First-principles data

r2SCAN+rVV10 run on monolayer h-BN on Cr(100) finished: unrelaxed work of separation W_sep = 1.619 J m-2, sheet-to-surface distance = 2.238 Å, contact work function = 4.158 eV, vacuum level shift on adding the 2D layer = -0.711 eV
r2SCAN+rVV10 run on monolayer MoTe2 on Ti3C2Cl2 finished: unrelaxed work of separation W_sep = 0.263 J m-2, sheet-to-surface distance = 3.633 Å, contact work function = 4.512 eV, vacuum level shift on adding the 2D layer = 0.077 eV